Simulation summary

When the reaction Hf(OiPr)4 → Hf(OiPr)3* + OiPr* (Hf(OiPr)4 = tetraisopropoxohafnium) at a full inhibitor layer of butanethiol (bound by BuSH → C4H9S* + ½ H2; 6.1 per nm²), less one molecule per cell, on bare W(110) (1.48 nm² cell, gas at 10 Pa) is calculated with transition-state theory on r²SCAN+rVV10 (remark: not checked against measurements; from a constrained structure, not a true saddle; the reference layer relaxed to a lower form; with estimated vibrations), the log10 of the frequency factor for reaction of the adsorbed molecule in s⁻¹ at 250 °C is 10.3 and the log10 of the forward rate constant from the adsorbed state (s⁻¹) at 250 °C is -45.2.